Simulation summary

NaInH₄ in I4₁/a by r2SCAN meta-GGA => mass density 2.96 g/cm^3, energy above the convex hull of competing phases 68 meV/atom, cohesive energy 2.18 eV atom⁻¹
CuSe₃Cl in C2/m by r2SCAN+rVV10 => mass density 4.37 g/cm^3, cohesive energy 2.92 eV atom⁻¹